{"compound": "AlGa4InN6", "space_group": "#156", "system": "neutral gallium interstitial (Ga_{i}), supercell size: 36 atoms", "method": "PBE+D3", "total magnetic moment per cell [Bohr magnetons]": 1, "max. atomic spin moment ms [Bohr magnetons]": 0.266}
{"compound": "Ga2CuLiS4", "space_group": "#121", "system": "neutral copper antisite on the gallium site (Cu_{Ga}), supercell size: 32 atoms", "method": "DFT-PBEsol", "remark": "doubtful: the moment doesn't fit the electron count, so bands are partly filled on this k-mesh", "total magnetic moment per cell [Bohr magnetons]": 0.557, "max. atomic spin moment ms [Bohr magnetons]": 0.100}
{"compound": "ordered CsMg0.5Zn0.5F3", "space_group": "#225", "system": "copper substituting for zinc (Cu_{Zn}), 1 out of 4", "method": "DFT-PBEsol", "total magnetic moment per cell [Bohr magnetons]": 1, "max. atomic spin moment ms [Bohr magnetons]": 0.728}
{"compound": "ordered Ge1.5Si1.5N4", "space_group": "#174", "system": "carbon substituting for nitrogen (C_{N}) (next to 1 Ge and 2 Si), 1 out of 24", "method": "DFT-PBE", "total magnetic moment per cell [Bohr magnetons]": 1, "max. atomic spin moment ms [Bohr magnetons]": 0.394}